At the DFT-PBE level, the (111) surface of L12 TaIr3 in Pm-3m (9.1 Å film) shows a surface formation energy of 2.65 J m⁻².

According to SevenNet-l3i5 (machine-learned potential), the (100) surface of KNi2Se2 in I4/mmm (7.8 Å film) has a surface formation energy of 0.25 J m⁻².

At the DFT-PBE level, the (010) facet of Ta$_3$B$_4$ (tantalum boride) in Immm (film thickness 4.9 Å) (remark: doubtful: it includes the strain energy of another functional's geometry) shows a surface formation energy of 3.76 J m⁻².

At the DFT-r2SCAN level, fluorite-type AuIn$_2$(110) (film thickness 11.8 Å) shows a surface formation energy of 0.68 J m⁻².